[r²SCAN+rVV10] Fr8Br4Cl3 (C2/m): mean Bader effective charge QB of Fr = 0.79 e, mean Bader effective charge QB of Br = -0.85 e, mean Bader effective charge QB of Cl = -0.88 e